Calculated properties

We ran r2SCAN on KCr5Te4Se4 in C2/m and found that its calculated bandgap energy is 0.61 eV.
We ran r2SCAN+U on Cs3NiO2(O2)2 in P-1 and found that its calculated bandgap energy is 0.72 eV.
When Al1 B1 Be1 S4 in Pnma is calculated with r2SCANh, the calculated bandgap energy is 3.56 eV.
When Li4 O9 Ti2 V3 in C2/m is calculated with r2SCAN+U, the calculated bandgap energy is 0.44 eV.